Computed values

| Formula | Symmetry | System | Functional | Remark | Top optical phonon [cm⁻¹] |
|---|---|---|---|---|---|
| TaAsCl | - | free-standing 2D crystal, uniaxial strain of +3.2% parallel to the shortest primitive vector, no Poisson relaxation | DFT-PBE | without LO-TO splitting | 295 |
| ordered PbS₀.₅Se₀.₂₅Te₀.₂₅ | Cmmm, No. 65 | - | PET-OMat-S (machine-learned potential) | without LO-TO splitting | 184 |